Q: What does DFT (r2SCAN) give for LiTiTa$_3$N$_5$ [Pmm2, no. 25]?
A: The product of bulk resistivity and electron mean free path is 25.7 10⁻¹⁶ Ω m², the product of bulk resistivity and mean free path along the most favourable axis is 20.7 10⁻¹⁶ Ω m², the resistivity × electron MFP, worst axis is 41.0 10⁻¹⁶ Ω m² and the transport spin polarization (negative if minority spins dominate) is 0.00 %.